## Ag4CTe6O (P-62m, No. 189), on the lattice of Li4CTe6O
GGA-PBE results
avg. NN distance rNN: 2.387 Å
⟨d⟩ from the Ag site to its 6 NNs: 2.924 Å